Computed values

At the r²SCAN+rVV10 level, C4H4N2NiO10V4 [Cmcm, #63] shows a mean Ni Bader volume of 8.2 Å³, a mean V Bader volume of 7.6 Å³, a mean C Bader volume of 9.6 Å³, a mean O Bader volume of 15.2 Å³, a mean N Bader volume of 12.4 Å³ and a mean H Bader volume of 5.1 Å³.